Simulation summary

DD-RSH-CAM predicts that Cs3SO4F (space group P-43m) has a calculated band gap of 9.2 eV.